Calculated properties

1. Ta5NbTe8 in Pm: OFR2 (remark: doubtful: it includes the strain energy of another functional's geometry) energy of mixing from Nb3Te4 and Ta3Te4 in the P63/m structure -0.913 meV/atom